Calculated properties

At the LAK on r2SCAN geometries level, an O atom (bonded to 1 In and 2 Zn at 1.80 to 2.12 Å) in a-InGaZnO<sub>4</sub> (low density, 4.75 g/cc) (pristine structure from quench run 7) (remark: such values missed their lab check; a learned potential made the glass; the sign means little, as η is near 1) shows a ¹⁷O quadrupole coupling C_Q (eQV_zz/h) of -4.64 MHz.